C$_{14}$H$_{13}$ClN$_{2}$PdS (P-1) / r²SCAN+rVV10 / field gradient Vzz (S) -21.3 ×10²¹ V/m² / field gradient's asymmetry (S) 0.69 / quadrupole coupling size (S) 35.7 MHz / highest NQR line (S) 19.2 MHz / field gradient Vzz (Cl) 15.2 ×10²¹ V/m² / field gradient's asymmetry (Cl) 0.36